[r2SCAN+rVV10] W3MoSe4Te4 in Pm, As substituting for Te (site 3 of 4), 1 in 8: substitution energy E_sub = 0.62 eV
[PET-OMat-S (machine-learned potential)] L12 FePd3(111), 6.7 Å film: surface formation energy = 1.46 J/m^2
[PET-OMat-S (machine-learned potential)] Zr2Ge2PCl in P4mm, Sn(Ge) defect, 1 in 8: substitution energy E_sub = 0.84 eV
[hybrid DFT (HSE06)] zinc-blende AlAs in F-43m, (110) surface, 16.2 Å film: CBM depth below vacuum = 4.07 eV; vs lab value: AlAs (F-43m): electron affinity 3.5 eV (approximate value)